DFT results

formula	space group	method	interband ε$_{2}$ at 3 eV	interband ε$_{2}$ at 5 eV
monoclinic BiP	C2/m	r2SCAN+rVV10	11	8.5
rhombohedral LaMgAg$_{2}$	R$\bar{3}$m	r2SCAN	7.8	6.7
orthorhombic ZrAg$_{3}$In	Cmcm	r2SCAN	13	7.6
ZrTa2Ir9	P4/mmm	r2SCAN	33	14